Calculated properties

When O6 Pb4 Zr1 (R-3c) is calculated with DFT (r2SCAN), the mean electron mass is 0.57 m_e.